First-principles data

In$_{4}$GaB$_{3}$Al$_{2}$Sb$_{10}$ (C2, no. 5) was studied in HSE06 (remark: doubtful: it includes the strain energy of another functional's geometry), where its alloy formation enthalpy from the C2221 parent compounds In$_{2}$Ga$_{2}$AlSb$_{5}$ and In$_{2}$B$_{2}$AlSb$_{5}$ equals -15.68 meV/atom.